DFT results

We ran DFT-r2SCAN on the (221) TiNi$_4$As$_2$ surface (No. 136) and found that its specific surface energy is 1.45 J/m^2.